r²SCAN+rVV10 with HSE06 band edges predicts that Fm-3m LaTe(100) on Fddd Ag2SeO4(111) (remark: this method failed a lab check: a barrier's change between two metals on one substrate) has an electron barrier of -0.212 eV and a hole barrier of 2.25 eV.

r²SCAN+rVV10 with HSE06 band edges predicts that a film of Mo$_{2}$C(101) on Ba$_{2}$NF(0001) (remark: this method failed a lab check: a barrier's change between two metals on one substrate) has an electron barrier of 1.24 eV and a hole barrier of 0.596 eV.

r²SCAN+rVV10 with HSE06 band edges predicts that the Mo(110)/single-layer GaTe contact (remark: this method failed a lab check: a barrier's change between two contacts, against spectra) has an electron barrier of 0.660 eV and a hole barrier of 1.46 eV.

r²SCAN+rVV10 with HSE06 band edges gives Fm-3m Rh(111) on P41212 SiO2(101) (remark: this method failed a lab check: a barrier's change between two metals on one substrate) an electron barrier of 3.63 eV and a hole barrier of 3.92 eV.

r²SCAN+rVV10 with HSE06 band edges predicts that Pnnm Pd2B(110) on Fd-3m ZnAl2S4(111) (remark: this method failed a lab check: a barrier's change between two metals on one substrate) has an electron barrier of 1.93 eV and a hole barrier of 1.48 eV.

r²SCAN+rVV10 with HSE06 band edges gives a film of Co$_{2}$Si(101) on Li$_{2}$Se(111) (remark: this method failed a lab check: a barrier's change between two metals on one substrate) an electron barrier of 1.11 eV and a hole barrier of 2.56 eV.

r²SCAN+rVV10 with HSE06 band edges predicts that a film of Ta$_{4}$AlC$_{3}$(0001) on cubic ZnS(110) (remark: this method failed a lab check: a barrier's change between two metals on one substrate) has an electron barrier of 0.486 eV and a hole barrier of 2.92 eV.

r²SCAN+rVV10 with HSE06 band edges predicts that a film of MgPd(110) on CdTe(110) (remark: this method failed a lab check: a barrier's change between two metals on one substrate) has an electron barrier of 0.294 eV and a hole barrier of 0.997 eV.

r²SCAN+rVV10 with HSE06 band edges predicts that the Rh(001)/Sr-terminated SrZrO$_{3}$(010) interface has an electron barrier of 2.13 eV.

r²SCAN+rVV10 with HSE06 band edges predicts that a film of NbSe$_{2}$(0001) on La$_{2}$GeI$_{2}$(0001) (remark: this method failed a lab check: a barrier's change between two metals on one substrate) has an electron barrier of 0.489 eV and a hole barrier of 0.146 eV.

r²SCAN+rVV10 with HSE06 band edges predicts that a film of ThSe(100) on cubic CdS(110), coincidence cell 2 (remark: this method failed a lab check: a barrier's change between two metals on one substrate) has an electron barrier of 0.145 eV and a hole barrier of 1.96 eV.

r²SCAN+rVV10 with HSE06 band edges predicts that Fm-3m ThGe(100) on F-43m ZnTe(100) (remark: this method failed a lab check: a barrier's change between two metals on one substrate) has an electron barrier of 1.55 eV and a hole barrier of 0.482 eV.

r²SCAN+rVV10 with HSE06 band edges predicts that a film of Be(10$\bar{1}$0) on CuBS$_{2}$(110) (remark: this method failed a lab check: a barrier's change between two metals on one substrate) has an electron barrier of 1.08 eV and a hole barrier of 1.65 eV.

r²SCAN+rVV10 with HSE06 band edges predicts that the AuIn$_{2}$(111)/single-layer WSSe (Se side down) contact (remark: this method failed a lab check: a barrier's change between two contacts, against spectra) has an electron barrier of 0.835 eV and a hole barrier of 1.10 eV.

r²SCAN with HSE06 band edges gives ZrGe$_{2}$ on top of CdS(0001) (remark: this method failed a lab check: a barrier's change between two contacts on one III–V crystal; this method failed a lab check: a barrier's change between two nitrides or other such compounds on Si or Ge) an electron barrier of -0.381 eV and a hole barrier of 2.54 eV.

r²SCAN+rVV10 with HSE06 band edges gives the NbSe$_{2}$/single-layer SnO contact (remark: this method failed a lab check: a barrier's change between two contacts, against spectra) an electron barrier of 3.03 eV and a hole barrier of 0.962 eV.